Computed values

According to Boltzmann equation in r2SCAN, orthorhombic Sr2La2O5 (Cmce) has a relative coherence contribution to the lattice thermal conductivity at 300 K (BTE, r2SCAN) of 25.06 %, a ratio of κL in the most conductive direction to that in the least conductive at 300 K (Boltzmann transport, r²SCAN) of 1.22, a worst-direction phonon thermal conductivity kph at 300 K (Boltzmann transport, r2SCAN) of 1.88 W m-1 K-1, a mean ratio of phonon line width to phonon frequency at 300 K (DFT-BTE, r2SCAN) of 4.73 % and an average lattice thermal conductivity at 300 K (r2SCAN) of 2.15 W m-1 K-1.
At the HSEsol level, weberite Sr2Sb2O7 shows an enthalpy of formation of -2.25 eV/atom.
At the DFT-r2SCAN level, orthorhombic NdIrGeSi (Cmcm) shows a second-largest principal plasma energy ħω_p as a fraction of the largest of 0.93, a flat-surface solar absorptance of 44 %, a visible light transmission (VLT) at 10 nm film thickness of 34 %, a plasmonic FOM (−Re ε/Im ε) at 633 nm of 0.00, a reflectivity at 633 nm of 48 % and a reflectance difference between polarizations at 633 nm of 7 points.
At the DFT-r2SCAN level, monoclinic Sc6GeS3 (P2_1/m) shows an atomic volume of 19.8 A^3/atom.
According to DFT-HSE06, rhombohedral ScGaO3 (R-3) has an a-axis lattice thermal conductivity at 300 K (BTE, HSE06) of 10.84 W m-1 K-1, a b-axis lattice thermal conductivity at 300 K (HSE06, phonon BTE) of 10.84 W m-1 K-1, a HSE06 lattice thermal conductivity κ_lat in the c direction at 300 K from the phonon Boltzmann equation of 10.49 W m-1 K-1, a mean free path above which phonons carry half of the heat at 300 K (Boltzmann transport, HSE06) of 52.6 nm, a direction-averaged LTC in the isotopically pure limit at 300 K (phonon BTE at the HSE06 level) of 10.76 W m-1 K-1 and a fractional four-phonon scattering rate Γ4/Γ_tot of heat-carrying phonons at 300 K from the HSE06 Boltzmann transport equation (BTE) of 4.4 %.
At the DFT-r2SCAN level, cubic MgMo2O4 (Fd-3m) shows an enthalpy of formation of -2.07 eV/atom.
According to DFT-r2SCAN, rhombohedral Ba4OF3 (R-3m) has a transport spin polarization (negative if minority spins dominate) of 0.00 %, a lowest intraband plasma frequency over all polarization directions of 1.54 eV, a maximum plasma frequency over all directions of 3.04 eV, a ρλ product of 29.6 10⁻¹⁶ Ω m², a (ρλ)_min (best transport axis) of 22.8 10⁻¹⁶ Ω m² and a ρ × λ (worst-case axis) of 73.4 10⁻¹⁶ Ω m².
At the DFT-r2SCAN level, dolomite-type SrSn(BO3)2 (R-3) (remark: without LO-TO splitting) shows a highest optical phonon frequency at Γ of 1241 cm⁻¹.
At the TASK level, Li2SnSe3 (Cc) shows a computed energy difference ΔEg between the smallest direct and fundamental band gaps in TASK of 0.00 eV.
At the DFT-HSE06 level, tetragonal Sr3Ge2O7 (I4/mmm) (temperature: 300) shows a HSE06 lattice thermal conductivity κ_lat in the c direction at 300 K from the phonon Boltzmann equation of 4.80 W m-1 K-1.
At the DFT-HSE06 level, rhombohedral ZnPtO3 (R3c) shows a computed bandgap energy of 2.46 eV.
At the DFT-r2SCAN level, Ta2CuGa3 (P63/mmc) shows a bulk modulus B of 182 GPa.
According to DFT-r2SCAN, tetragonal CaGa2Te4 (I422) has a ρ of 5.16 g cm⁻³, a formation energy with respect to competing phases of 47 meV atom⁻¹ and a cohesive energy Ec of 3.20 eV/atom.
According to HSE06 with spin-orbit coupling where it matters, at 300 K, tetragonal AgZnGaS3 (I-42d) (carriers: holes) has a HSE06 hole DOS mass of 1.52 m_e.
At the DFT-r2SCAN level, orthorhombic Ti2AlB2 (Cmmm) shows a bulk modulus B of 178 GPa.
According to AMSET without the carriers' screening of phonons (r2SCAN's bands fitted to HSE06's, with spin-orbit coupling), orthorhombic ordered Hg0.5Cd0.5S (Pna2_1) has a hole mobility at 600 K (AMSET) of 5 cm² V⁻¹ s⁻¹, a maximum p-type power factor at 600 K from AMSET of 9.8 μW/(cm K²), an AMSET thermopower at 600 K for 10¹⁹ cm⁻³ hole doping of 475 μV K⁻¹, a peak p-type ZT at 600 K with an assumed lattice thermal conductivity of 0.42, a second-best-axis μp at 600 K computed with AMSET of 5 cm² V⁻¹ s⁻¹ and a hole POP scattering rate at 600 K (undoped crystal) of 293.5 per ps.